{"compound": "Y-doped polar orthorhombic HfO2 (Pca2₁) with Y on 6.25% of cation sites and charge-compensating vacancies on 1.56% of O sites", "system": "(111) film, -3% biaxial strain, Hf30Y2O63 SQS cell, homogeneous polarization switching via Pbcm with O crossing the cation planes", "method": "r2SCAN+rVV10", "remark": "not checked against measurements", "ΔE_sw (switching barrier) [meV per formula unit]": 140.6, "E_reversed − E_initial (dopants fixed in place) [meV per formula unit]": 11.1, "½ΔP on switching, c-axis component [μC/cm2]": 66.2, "out-of-plane component of the spontaneous polarization (P_s) [μC/cm2]": 39.9}
{"compound": "CpIr(CO)2/purge/N2H4/purge sequence for thermal Ir ALD on Ir(111)", "system": "doses: 10 Pa for 2 s then 100 Pa for 10 s, with 5 s purges", "method": "a mean-field microkinetic model on r2SCAN+rVV10//rev-vdW-DF2 (worse than guessing on published processes)", "remark": "this model missed its lab check; the precursor already loosens a ligand as it lands; the model has no sink for the precursor's carbon, so any that stays limits growth; no growth of Ir, with solid C favoured; that may be false, as this functional puts deposition too far uphill", "net per-cycle Ir growth at 200 °C [atoms/nm²]": 0.00}
{"compound": "hexagonal gallium nitride", "system": "complex formed by Li incorporated on the Ga sublattice and Al incorporated on the Ga sublattice, charge 0, spin 1, about C1 symmetry, nucleus: Ga with 4 N at 1.93 to 1.95 Å, 1.95 Å from the atom with the most spin, the higher in isotropic coupling's size of 2 such", "method": "DD-PBE0 on HSE06 geometries", "nuclear quadrupole coupling constant (NQCC) of gallium-69 [MHz]": 12.6, "spin density integrated over the atom's Voronoi cell [electrons]": -0.005}
{"compound": "O(2×2)/Ru(0001) surface with hcp-site O at 1/4 ML coverage", "system": "N atom (bonded to O and Co) of intact adsorbed Co(CO)3(NO), θ = 0.99 nm⁻²", "method": "r2SCAN ΔSCF on r2SCAN+rVV10 geometries", "remark": "not checked against measurements", "N 1s CLS with the bare substrate's work function added, vs. gaseous Co(CO)3(NO) (N site bonded to O and Co) [eV]": -2.93, "initial-state part of the N 1s shift (relative to N bonded to O and Co in gaseous Co(CO)3(NO), after adding the adsorbate-free surface's work function) [eV]": 0.26, "final-state (screening) part of the N 1s shift (relative to N bonded to O and Co in gaseous Co(CO)3(NO), after adding the adsorbate-free surface's work function) [eV]": -3.19}
{"compound": "gaseous CrO2(NMe2)", "system": "name: (dimethylamido)dioxochromium", "method": "ωB97M-V//ωB97X-D3(BJ)", "remark": "not checked against measurements", "electron affinity (adiabatic) [eV]": 2.17}
{"compound": "rupture of the Si–N linkage of Si(OH)2F-NHSiH3, a molecular model of silicon nitride, by F⁻ together with NH4⁺ in aqueous medium", "system": "explicit solvation by 3 extra waters, 1 molar etchant in preassociated form, associative channel", "method": "r2SCAN-D4/SMD//B3LYP-D4", "remark": "this method missed its lab check", "G(reactant complex) − G(separated reactants) at 25 °C [kJ mol⁻¹]": 3.3, "Gibbs free energy change at 25 °C from the separated reactants to transition state 1 (Si-F bond-forming step) [kJ mol⁻¹]": 21.6, "Gibbs free energy of the first intermediate (adduct) relative to the separated reactants at 25 °C [kJ mol⁻¹]": -1.5, "ΔG‡(TS2, H transfer) measured from the separated reactants at 25 °C [kJ mol⁻¹]": 16.6, "Gibbs energy ΔG of the 2nd intermediate (addition complex) relative to the infinitely separated reactants at 25 °C [kJ mol⁻¹]": 8.3, "Gibbs free energy of TS3 (Si-N bond cleavage and H transfer) relative to the separated reactants at 25 °C [kJ mol⁻¹]": 5.5}
{"compound": "gallium vacancy near the interface of HfO2 with the (0001) surface of GaN", "system": "GaN (0001) Ga-face against HfO2, interface 1, 3.5 Å into GaN, site bonded to 4 N", "method": "DFT-r2SCAN", "remark": "one site in one model; a metastable level in HSE06; the defect moves or rebonds away from this site; includes a wider rearrangement of the stack; the same calculation in HSE06 missed its lab check", "defect transition level (+2/-1) above E_V of GaN [eV]": 1.02}
{"compound": "hafnium oxide", "space_group": "Pca21", "system": "complex formed by Ta incorporated on the Hf sublattice and C incorporated on the O sublattice, charge 0, spin 1/2, on the O site with 3 Hf at a mean 2.10 Å, about C1 symmetry, nucleus: O with 3 Hf at 2.03 to 2.13 Å, 2.91 Å from the atom with the most spin", "method": "r2SCAN on HSE06 geometries", "remark": "this charge is never the stable one; the electron may be partly the host's own; in a test radical the isotropic part was over 25% off the all-electron value", "¹⁷O A_iso [MHz]": -9.50, "anisotropic part b of the ¹⁷O hyperfine interaction (A∥ = a_iso + 2b) [MHz]": -2.90}
{"compound": "rhodium aluminide", "space_group": "Pm-3m", "system": "Ta incorporated on the Rh sublattice, chemical potentials bounded by the elemental phases or spontaneous vacancy formation, competing compounds not considered", "method": "RPBE on r2SCAN geometries", "remark": "not checked against measurements", "dissolution energy of Ta from bulk Ta (Rh-rich) [eV]": 3.01, "dissolution energy of Ta from bulk Ta (Al-rich) [eV]": 1.42}
{"compound": "nickel", "space_group": "Fm-3m", "system": "under [111] uniaxial tensile stress", "method": "DFT-PBEsol", "remark": "past the first instability in PBEsol", "magnetic moment per 1-atom cell at 30% tensile strain [Bohr magnetons]": 0.66}
{"compound": "bare tetragonal SrTiO3(001), SrO-ended", "system": "ordered monolayer of the thiol C12H26S (R-SH → RS* + H*, R = dodecyl, H* on a surface anion)", "method": "rev-vdW-DF2", "remark": "not checked against measurements; a small difference, which magnifies errors; at one density or more, protons moved, so the layer isn't quite the equation's product", "reaction energy per additional molecule as coverage goes from 3.30 to 4.95 nm⁻² (negative if favourable) [eV]": -1.8}
{"compound": "interstitial H near the interface of SiO2 on Si(001)", "system": "1.2 Å into the Si from interface 1, bonded to 2 Si at charge +1, bonded to 1 Si at charge -1", "method": "DFT-r2SCAN", "remark": "one site in one model; shallow levels aren't counted", "stable defect charge at E_F − E_V = 0, with E_V that of Si [e]": 1, "stable charge state at the Si CBM [e]": -1}
{"compound": "cristobalite-like germanium diselenide", "space_group": "I-42d", "system": "Be incorporated on the Ge sublattice", "method": "DD-RSH-CAM", "(0/2−) level relative to the valence band maximum [eV]": 1.32, "(0/2−) level's depth below the conduction band minimum [eV]": 1.53}
{"compound": "MoSi2 (C11b) (211) twin boundary with Sb on Si sites", "system": "Si substitutional site, 2.0 Å off the boundary plane, 1 solute/0.85 nm²", "method": "DFT-r2SCAN", "remark": "not checked against measurements", "bulk-to-segregation-site energy difference for the solute, substitutional in bulk MoSi2 as reference (negative = exothermic segregation) [eV]": 0.16}
{"compound": "WO2Cl2···H2O2 precursor complex on the gas-phase protolysis pathway to WO2(OOH)Cl + HCl", "system": "S = 0", "method": "ωB97X-D3(BJ)", "tungsten–chlorine distance for the bond that the reaction cleaves [angstrom]": 2.28, "W-Cl Mayer bond order (bond broken by the reaction)": 1.02, "hydrogen–oxygen distance for the bond that the reaction cleaves [angstrom]": 0.97, "H-O Mayer bond order (bond broken by the reaction)": 0.95, "d(W–O) for the bond formed by the reaction [angstrom]": 2.50, "W-O Mayer bond order (bond formed by the reaction)": 0.23}
{"compound": "pristine (0001) facet of β-phase Si3N4", "system": "etch step *NH2 + *NH → *N + NH3(g) (NH3 forming from NH2 and a neighbouring NH; once the site has reacted with 3 HBr), 1.50 nm² surface cell", "method": "r2SCAN+rVV10", "remark": "not checked against measurements; the initial surface may have a lower form; the surface is metastable, as it has a lower form", "ΔE_rxn (to separated products) [eV]": 1.73, "ΔE to the adsorbed products, before desorption [eV]": -0.37}
{"compound": "INT2 of the aqueous acid hydrolysis of the Si–N bond in the SiF3–NHSiH3 silicon nitride model cluster with H3O⁺", "system": "1 further explicit water, etchant at 1 mol/L, associative path; at this point: adduct", "method": "ωB97M-V/SMD//B3LYP-D4", "Wiberg bond index of the Si–N bond to the leaving group": 0.46, "IAO atomic charge at the Si centre [e]": 2.03, "leaving-nitrogen IAO charge [e]": -0.94, "Wiberg bond order (WBO) of the new silicon–oxygen bond": 0.67}
{"compound": "bixbyite indium oxide", "space_group": "Ia-3", "system": "complex formed by the H interstitial and Zn incorporated on the In sublattice, at the In site with 6 O neighbors (average distance 2.19 Å), spin moment 1 μB in the +1 charge state and 0 μB in the 0 charge state, with the +1 charge state in a metastable structure", "method": "DFT-r2SCAN", "remark": "from an extrapolated curve; such barriers missed their lab check, and real ones can be far lower", "nonradiative electron capture barrier in the Marcus approximation, charge state +1 before capture [eV]": 0.78}
{"compound": "grain boundary diffusion of P along the Σ3(111)[1-10] symmetric tilt boundary of fcc Rh", "method": "DFT-PBEsol", "remark": "the same calculation in r2SCAN missed its lab check", "migration energy of the P–vacancy pair on Rh sites along [1-10] [eV]": 0.76, "migration energy of the P–vacancy pair on Rh sites along [11-2] [eV]": 0.76, "migration activation energy E_m of interstitial(cy) P parallel to [1-10] [eV]": 1.56, "migration activation energy E_m of interstitial(cy) P parallel to [11-2] [eV]": 1.56}
{"compound": "AlH(CH3)2 adsorbed on Al/Ni-terminated NiAl(110) precovered with 1.2 iPr-amd per nm²", "system": "1.64 nm² cell, iPr-amd: N,N'-diisopropylacetamidinate", "method": "r2SCAN+rVV10//rev-vdW-DF2", "remark": "the same calculation in rev-vdW-DF2 missed its lab check on clean surfaces; the clean surface's cell may differ in width", "change in E_ads with respect to the pristine surface (positive = less strongly bound) [eV]": 0.11}
{"compound": "the aqueous cleavage of the Si-Br bond of Si(SiH3)3-Br (a cluster model of silicon after a halogen's etch) by acid hydrolysis with H3O⁺", "system": "6 further explicit waters, etchant at 1 mol/L, associative path", "method": "ωB97M-V/SMD//B3LYP-D4", "remark": "this method missed its lab check; the change with temperature is unreliable; probably too high, as the hydronium must stay beside the bond", "Gibbs free energy barrier at 80 °C (largest rise from the reactants or any preceding minimum) [kJ mol⁻¹]": 48.3, "log10(k_Eyring/s⁻¹) per bond at 80 °C with 1 mol/L etchant": 5.7, "Gibbs free energy barrier at 160 °C (largest rise from the reactants or any preceding minimum) [kJ mol⁻¹]": 65.2, "log10(k_Eyring/s⁻¹) per bond at 160 °C with 1 mol/L etchant": 5.1}
{"compound": "amorphous In-Zn-O with In:Zn = 1:3", "system": "O atom (bonded to 4 Zn; 2.87 Å from the defect) at interstitial H (charge -1; as H on metal; nearest metals Zn at 1.6 Å, In at 1.9 Å, Zn at 2.4 Å, Zn at 3.1 Å and Zn at 3.4 Å)", "method": "HSE06 on r2SCAN geometries", "remark": "such values missed their lab check; a learned potential made the glass; usually not the lowest form at this charge", "¹⁷O quadrupole coupling C_Q (eQV_zz/h) [MHz]": 3.14}
{"compound": "gas-phase proton-transfer reaction Ta(CH3)3Cl2 + CH3OH → Ta(CH3O)(CH3)2Cl2 + CH4", "method": "transition-state theory with Eckart tunneling on r2SCAN-D4//ωB97X-D3(BJ)", "remark": "the same calculation in ωB97M-V missed its lab check on rates", "base-10 logarithm of the limiting high-pressure rate constant k_∞ in cm³ molecule⁻¹ s⁻¹ at 100 °C": -18.0, "base-10 logarithm of the limiting high-pressure rate constant k_∞ in cm³ molecule⁻¹ s⁻¹ at 200 °C": -17.3, "base-10 logarithm of the limiting high-pressure rate constant k_∞ in cm³ molecule⁻¹ s⁻¹ at 300 °C": -16.8, "base-10 logarithm of the limiting high-pressure rate constant k_∞ in cm³ molecule⁻¹ s⁻¹ at 400 °C": -16.5}
{"compound": "amorphous phase of In-Ga-Zn-O with 4:1:1 cation stoichiometry", "system": "Ga atom (neighbours O at 1.80, 1.83 and 1.90 Å; H at 1.69 Å; nearest metal Zn at 2.87 Å; 1.6 Å from the defect) at an O vacancy holding one H (charge +1; as H on metal; the missing O was bonded to 2 In, 1 Ga and 1 Zn; nearest metals Ga at 1.6 Å, Zn at 2.1 Å, In at 2.4 Å, In at 2.5 Å and Ga at 3.2 Å)", "method": "HSE06 ΔSCF on r2SCAN geometries", "remark": "not checked against measurements; a learned potential made the glass; without the cell's charged background, about 0.2 eV higher per unit of positive charge", "ΔE_B(Ga 2p) with respect to the pristine-film Ga average [eV]": 0.05}
{"compound": "amorphous In-Ga oxide (In:Ga = 1:2)", "system": "O atom (bonded to 1 In and 2 Ga; 2.77 Å from the defect) at an O vacancy (charge +2; the missing O was bonded to 1 In and 3 Ga; nearest metals Ga at 1.8 Å, Ga at 2.3 Å, In at 2.8 Å, Ga at 3.2 Å and Ga at 3.5 Å)", "method": "DFT-r2SCAN", "remark": "not checked against measurements; a learned potential made the glass; without the cell's charged background, about 0.2 eV higher per unit of positive charge; with the core hole its sign may differ", "ΔE_B(O 1s, initial state) with respect to the pristine-film O average [eV]": 0.50, "O 1s BE shift (initial state only, same atom, defective minus pristine) [eV]": 0.04}
{"compound": "solid W(C12H21N2)2(NtBu)O (C12H21N2 has SMILES Cc1c(C(C)(C)C)n[n-]c1C(C)(C)C)", "system": "molecular solid, P-1, 4 f.u. per primitive cell, assumed isostructural with the molybdenum analogue", "method": "rev-vdW-DF2", "remark": "this method missed its lab check on differences between like compounds; this functional's sublimation energies depend on the pseudopotentials", "vibrationless sublimation energy Δ_subE at 0 K [kJ mol⁻¹]": 165.2, "molar enthalpy of sublimation at T = 298 K, taken as the electronic sublimation energy minus 2RT [kJ mol⁻¹]": 160.2, "static sublimation energy without molecular relaxation [kJ mol⁻¹]": 174.9, "negative of the monomer deformation energy in the crystal (−E_def) [kJ mol⁻¹]": -9.8}
{"compound": "wurtzite GaN with Sr on 4.17% of the cation sites and Ti on 4.17% of the cation sites", "system": "stress-free, one quasi-random Ga44Sr2Ti2N48 cell, lowest unconstrained path found for polarization reversal in 48 formula units", "method": "r2SCAN+rVV10", "volume per cation at the transition state [Å^3]": 23.84, "c/a at the transition state": 1.640, "calculated band gap E_g (at the transition state) [eV]": 1.83}
{"compound": "amorphous phase of In-Ga-Zn-O with 2:1:2 cation stoichiometry", "system": "O atom (bonded to 2 In and 2 Zn; 3.34 Å from the defect) at an O vacancy (charge +2; the missing O was bonded to 1 In and 3 Zn; nearest metals Zn at 1.9 Å, Zn at 2.4 Å, Zn at 2.4 Å, In at 2.6 Å and Zn at 3.1 Å)", "method": "DFT-r2SCAN", "remark": "such values missed their lab check; a learned potential made the glass", "¹⁷O quadrupole coupling C_Q (eQV_zz/h) [MHz]": 2.93, "EFG tensor asymmetry": 0.79}
{"compound": "Cl-terminated Si0.5Ge0.5(100)-(2×1) (one Cl per dimer atom)", "system": "reacted SiH3(NiPr2) (split into C6H16ClNSi (with Cl from the slab, with no bond to the surface) and H (on Ge)), θ = 0.82 nm⁻²", "method": "r2SCAN on r2SCAN+rVV10 geometries", "remark": "one random arrangement of the alloy; other products may be lower", "vacuum-level shift upon adsorption (vs. the adsorbate-free surface) [eV]": -0.52}
{"compound": "Pca21-phase ZrO2 doped with 3.12% Y and 3.12% Gd (cation-site basis) and containing 1.56% compensating O vacancies (O-site basis)", "system": "0 GPa, Zr30YGdO63 quasirandom supercell, single configuration", "method": "DFT-HSE06", "remark": "not checked against measurements", "orientationally averaged ε_∞": 4.61}
{"compound": "am-Ga2O3", "system": "Ga atom (bonded to 5 O; 3.52 Å from the defect) at interstitial H (charge -1; as H on metal; nearest metals Ga at 1.6 Å, Ga at 2.5 Å, Ga at 3.0 Å, Ga at 3.2 Å and Ga at 3.3 Å)", "method": "DFT-r2SCAN", "remark": "such values missed their lab check; a learned potential made the glass; usually not the lowest form at this charge; includes a lasting rearrangement of the glass; the sign means little, as η is near 1", "gallium-71 quadrupolar coupling C_Q [MHz]": 23.9, "EFG tensor asymmetry": 0.95}
{"compound": "clean InN(000-1)-(2×2) surface with In adatoms", "system": "reaction N2H4(g) → NH2* + NH2* (dissociative adsorption; NH2 goes to the In adatom and NH2 to the N rest atom) at an adatom and the nearest rest atom (bare In and bare N), 1.30 nm² surface cell", "method": "transition-state theory on HSE06-D3(BJ)//r2SCAN+rVV10", "remark": "r2SCAN+rVV10 missed its lab check on barriers", "log₁₀ of the rate of crossing the barrier from the gas, per free site, in s⁻¹, at p = 1 Torr and T = 400 °C": 2.0, "log₁₀ of the rate of crossing the barrier from the gas, per free site, in s⁻¹, at p = 1 Torr and T = 550 °C": 2.2, "log₁₀ of the rate of crossing the barrier from the gas, per free site, in s⁻¹, at p = 1 Torr and T = 700 °C": 2.3, "common logarithm of the rate constant in s⁻¹ for the adsorbed reactant to cross the barrier at 400 °C": 2.3, "common logarithm of the rate constant in s⁻¹ for the adsorbed reactant to cross the barrier at 550 °C": 4.4, "common logarithm of the rate constant in s⁻¹ for the adsorbed reactant to cross the barrier at 700 °C": 5.8}